First-principles data

## Si(OH)<sub>3</sub>-GeH<sub>3</sub> + H2O + NH<sub>3</sub> in water, first intermediate of Si-Ge bond hydrolysis (cluster model of SiGe), 3 further explicit waters, etchant at 1 mol/L, associative path; at this point: adduct
ωB97M-V/SMD//B3LYP-D4 results
Si-Ge Wiberg bond order (bond to the leaving group): 0.85
intrinsic atomic orbital charge on the central Si: 1.55 e
intrinsic atomic orbital charge on the leaving Ge: 0.10 e

## H interstitial near the amorphous Y<sub>2</sub>O<sub>3</sub>/amorphous SiO<sub>2</sub> interface, 2.0 Å into the amorphous SiO2 from interface 1, bonded to 1 O at charge +1, bonded to 1 Si at charge -1
HISS results
remark: one site in one model; shallow levels aren't counted; includes a wider rearrangement of the stack
stable charge with the Fermi level at the VBM of amorphous Y2O3: 1 e
stable charge with the Fermi level at the CBM of amorphous Y2O3: -1 e

## a-In–Ga–Zn–O with cation ratio In:Ga:Zn = 1:1:2, O atom (bonded to 2 In and 1 Zn; to 2 In and 2 Zn without the defect; 2.23 Å from the defect) at an O vacancy (charge +2; the missing O was bonded to 2 In and 1 Ga; nearest metals In at 2.3 Å, In at 2.3 Å, Ga at 3.2 Å, Ga at 3.3 Å and Ga at 3.3 Å)
HSE06 on r²SCAN geometries results
remark: such values missed their lab check; a learned potential made the glass; includes a lasting rearrangement of the glass
quadrupole coupling C_Q of ¹⁷O: 6.65 MHz

## bare monoclinic HfO2(001), F atom (bonded to 2 Hf of the surface; F-surface Hf 2.08 to 2.16 Å) of reacted hexafluorobutadiene (split into C4F4 (on Hf and O) and 2 × F (on Hf)), coverage 0.95 per nm²
HSE06 ΔSCF on r²SCAN+rVV10 geometries results
remark: not checked against measurements; the surface is metastable, as it has a lower form; other products may be lower
core-level F 1s binding-energy shift (relative to F bonded to C in gaseous C4F6, F-C 1.31 Å): -4.65 eV

## a-In–Ga–Zn–O with cation ratio In:Ga:Zn = 3:2:1, O atom (bonded to 2 In and 1 Ga; 3.55 Å from the defect) at an O vacancy (charge +2; the missing O was bonded to 2 In, 1 Ga and 1 Zn; nearest metals In at 2.4 Å, In at 2.5 Å, Ga at 2.6 Å, Zn at 2.9 Å and Zn at 3.0 Å)
r2SCAN results
remark: such values missed their lab check; a learned potential made the glass
quadrupole coupling C_Q of ¹⁷O: 3.93 MHz
field-gradient asymmetry η: 0.69

## In-doped Σ11 (332)[1-10] symmetric tilt grain boundary in fcc Cu, one solute atom per 1.20 nm²
PBEsol results
remark: only its sign in r2SCAN was checked against measurements
Rice-Wang change in the work of separation per solute atom (negative if embrittling) (solute left where the cleavage finds it): -0.50 eV

## clean, symmetrically dimerized (2×1) diamond(100) surface, C atom (bonded to 3 H and C; C-C 1.49 Å) of intact adsorbed acetylacetone (enol), coverage 0.99 per nm²
r²SCAN on r²SCAN+rVV10 geometries results
remark: at best metastable, as a reacted form is lower
Bader charge of C (ground state): -0.04 e
Bader charge of C (with the core hole, counting its charge): -1.14 e
adsorbate's gain of Bader electrons with the core hole (which overstates the charge transfer): 0.33

## the reaction SiH3N(CH3)2* → N(CH3)2* + SiH3* on Co/Si-terminated CoSi(100) precovered with 4.3 PF3 per nm², 1.17 nm² cell
r²SCAN+rVV10//rev-vdW-DF2 results
remark: the same calculation in rev-vdW-DF2 missed its lab check on clean surfaces' barriers; only an estimate, as no saddle converged; the slab's lower magnetic state isn't used
energy of the transition state relative to the gas-phase reactant: 0.48 eV
energy of the transition state less that on the clean surface, both relative to the gas: 1.71 eV

## rutile SnO2 [P42/mnm], Ga on Sn's site next to Zn on Sn's site, charge -2, spin 1/2, about Cs symmetry, nucleus: Zn with 6 O at 2.04 to 2.29 Å, part of the defect, 2.29 Å from the atom with the most spin
r²SCAN on HSE06 geometries results
remark: the isotropic part lacks core polarization
isotropic ⁶⁷Zn hyperfine coupling a: -5.60 MHz
axial ⁶⁷Zn hyperfine coupling b (A∥ = a + 2b): -0.26 MHz

## amorphous indium gallium oxide with an atomic In:Ga ratio of 1:5, O atom (bonded to 1 In and 2 Ga; 3.06 Å from the defect) at an O vacancy (charge 0; the missing O was bonded to 3 Ga; nearest metals Ga at 1.4 Å, Ga at 1.8 Å, Ga at 2.2 Å, Ga at 3.4 Å and Ga at 3.4 Å)
r2SCAN results
remark: not checked against measurements; a learned potential made the glass; with the core hole its sign may differ
initial-state O 1s binding-energy shift (relative to its element's mean in the defect-free film): -0.07 eV
initial-state O 1s binding-energy shift (relative to the same atom without the defect): 0.17 eV

## CrO2Cl2(g) + (CH3)2NNH2(g) → CrO2(CH3N(CH3)NH)Cl(g) + HCl(g)
CCSD(T)//ωB97X-D3(BJ) results
remark: the same calculation in ωB97M-V missed its lab check on activation energies; part of the path wasn't followed, so the barrier may be higher; its basis overbinds saddles with such heavy atoms, so the barrier is probably too low
activation enthalpy at 298 K (from separated reactants, singlet path): 8.5 kJ/mol

## wurtzite AlN, zinc substitutional on aluminum complexed with a zirconium substitutional on aluminum, charge -1, spin 1/2, about Cs symmetry, nucleus: Al with 4 N at 1.84 to 1.90 Å, 3.26 Å from the atom with the most spin, mean of 2 alike
HSE06 results
net spin on the atom (in its Voronoi cell): 0.007 electrons
net s spin on the atom (in its PAW sphere): 0.002 electrons
net p spin on the atom (in its PAW sphere): 0.002 electrons
net d spin on the atom (in its PAW sphere): 0.001 electrons

## Ge dangling bond with three Ge back-bonds in the near-interface region of Ge(001) covered by GeO<sub>2</sub>, 0.9 Å into the Ge from interface 1, total charge 0, reaction: Ge• + H2O → Ge-OH + H
r²SCAN+rVV10 + transition-state theory with a kT/h prefactor results
remark: one path at one site in one model; the bonds that change differ from those named; the released atom ends up bonded, not free; may include a change elsewhere in the stack; not checked against measurements
log10 of the zero-point-corrected reverse rate per second (at 125 °C): 9.4
log10 of the zero-point-corrected reverse rate per second (at 400 °C): 11.1

## the aqueous cleavage of the Ga-N bond of GaCl2(H2O)-NHGa(OH)2(H2O) (a cluster model of GaN) by acid hydrolysis with H3O⁺, 3 further explicit waters, etchant at 1 mol/L, hydrolysis
LC-ωPBE-D3(BJ)/SMD//B3LYP-D4 results
remark: this method missed its lab check; the metal has fewer neighbors than in many solids, so may react far more easily than its film; the metal may hold too few waters; ωB97M-V's barriers on metals are below measured ones; forms with a further bridge, which can be much lower, were left out
Gibbs energy barrier at 25 °C (largest rise from the reactants or any minimum reached first): 77.5 kJ/mol
log10 of the Eyring rate per bond in s⁻¹ (25 °C, 1 mol/L of etchant): -0.8

## 4H-SiC [P6<sub>3</sub>mc], beryllium substitutional on silicon complexed with a magnesium substitutional on silicon, on the quasi-cubic site of Si and the quasi-cubic site of Si, net spin 0 μB at charge -2 and 1 μB at charge -3, in a metastable form at charge -3
HSE06 + one-dimensional multiphonon theory results
remark: the spin is unsure; the pair isn't bound at some charges; such values missed their lab check badly, and real capture can be far faster
direct multiphonon capture cross-section at 300 K (electron capture at charge -2): 1.1e-21 cm²
direct multiphonon capture cross-section at 150 K (electron capture at charge -2): 2.5e-23 cm²
direct multiphonon capture cross-section at 450 K (electron capture at charge -2): 9.3e-21 cm²
direct multiphonon capture coefficient at 300 K (electron capture at charge -2): 2.1e-14 cm³/s
activation energy of the capture cross-section near 300 K (electron capture at charge -2): 0.14 eV

## monoclinic Ga<sub>2</sub>O<sub>3</sub>, titanium substitutional on gallium, on the Ga site with 6 O neighbours at a mean 2.00 Å, net spin 0 μB at charge +1 and 1 μB at charge 0
DD-r²SCAN results
remark: the host also self-traps holes; such barriers missed their lab check, and real ones can be far lower
classical capture barrier from the configuration-coordinate curves (hole capture at charge 0): 2.14 eV
Marcus capture barrier (hole capture at charge 0): 1.76 eV

## O_i in the interface region of Al<sub>2</sub>O<sub>3</sub> on As-terminated In<sub>0.5</sub>Ga<sub>0.5</sub>As(001), 3.1 Å into the In0.5Ga0.5As from interface 1, the upper As-terminated (001) face of In0.5Ga0.5As against Al2O3, bonded to 1 As + 1 Ga at charge 0, bonded to 1 Al + 1 Ga at charge -2
r2SCAN results
remark: one site in one model; shallow levels aren't counted
stable charge across the gap of In0.5Ga0.5As: 0.00 e

## N vacancy near the interface of SiO2 on Si3N4 (model 2), 1.2 Å into the amorphous Si3N4 from interface 2, at a site bonded to 3 Si
HSE06 results
remark: one site in one model; a metastable level; this method missed its lab check; includes rebonding
vertical level above valence band of amorphous Si3N4 (charge 0 to -1): 4.03 eV
relaxation energy after the vertical transition (charge 0 to -1): 2.66 eV
vertical level above valence band of amorphous Si3N4 (charge -1 to 0): -0.13 eV
relaxation energy after the vertical transition (charge -1 to 0): 1.51 eV
mass-weighted displacement ΔQ between the charge states (0/-1): 8.8 amu^½ Å

## H-transfer step from adsorbed CH<sub>2</sub>CHCO to the Ni(111) surface, CH<sub>2</sub>CHCO* → CHCHCO* + H*
optB88-vdW//rev-vdW-DF2 results
remark: not checked against measurements
reaction energy (each species adsorbed separately): -0.13 eV

## amorphous gallium zinc oxide with an atomic Ga:Zn ratio of 5:1, O atom (bonded to 3 Ga at 1.83 to 1.89 Å) (the higher in coupling of 2 such), defect-free, quenched sample 6
r2SCAN results
remark: such values missed their lab check; a learned potential made the glass
quadrupole coupling C_Q of ¹⁷O: 6.13 MHz
field-gradient asymmetry η: 0.49

## vapor-phase conversion of RuHCl(CO)<sub>3</sub> and AlH<sub>3</sub> into RuH<sub>2</sub>(CO)<sub>3</sub> and AlH<sub>2</sub>Cl by exchange of ligands
r²SCAN-D4//ωB97X-D3(BJ) results
remark: not checked against measurements
reaction enthalpy at 298 K: -74.6 kJ/mol

## vapor-phase conversion of NbBr<sub>5</sub> and SiCl<sub>4</sub> into NbBr<sub>4</sub>Cl and SiBrCl<sub>3</sub> by exchange of ligands
r²SCAN-D4//ωB97X-D3(BJ) results
remark: not checked against measurements
reaction enthalpy at 298 K: 6.5 kJ/mol

## HfZrO<sub>4</sub> [Pc], lanthanum substitutional on zirconium complexed with a missing oxygen atom, on the O site with 1 Hf + 2 Zr neighbours at a mean 2.11 Å, net spin 1 μB at charge +2 and 0 μB at charge +1
DD-r²SCAN results
remark: such values missed their lab check
vertical emission energy if radiative (electron capture at charge +2): 4.11 eV

## one Sc atom on suspended single-layer 1H-WSe<sub>2</sub> with a vacancy cluster of one W plus three nearest-neighbour Se atoms, cut from the top face
r²SCAN+rVV10 results
remark: this method missed its lab check
binding energy (at its deepest site, against the free atom, positive if bound): 6.37 eV
energy relative to the free atom (at the transition state for passing through): -5.96 eV
energy relative to bulk Sc (at its deepest site): -2.18 eV
energy relative to bulk Sc (at the transition state for passing through): -1.76 eV
energy relative to an adatom on the pristine sheet (at its deepest site): -4.80 eV
energy relative to an adatom on the pristine sheet (at the transition state for passing through): -4.38 eV